First-principles data

W3S4Te2 (space group Cm) by DFT (r2SCAN) → calculated E<sub>gap</sub> 0.93 eV
rhombohedral Mg<sub>4</sub>Au<sub>2</sub>Sn (space group R-3m), neutral Mg<sub>Au</sub>, 28-atom host supercell by AM05 → DOS near E<sub>F</sub> (about ±0.4 eV) 0.331 states/eV per atom
KAuTe2 (space group P4/mbm), (100) surface, 8.0 Å film by WC → electron affinity χ 4.32 eV
rhombohedral Rh<sub>2</sub>NiAl<sub>4</sub> (space group R-3m) by DFT (PBEsol) → DOS near E<sub>F</sub> (about ±0.2 eV) 0.286 states/eV per atom, shear modulus (VRH average) 79.35 GPa, polycrystalline Young's modulus (Hill) 205.0 GPa, elastic constant C<sub>11</sub> 283.8 GPa, elastic constant C<sub>12</sub> 115.0 GPa, elastic constant C<sub>13</sub> 106.7 GPa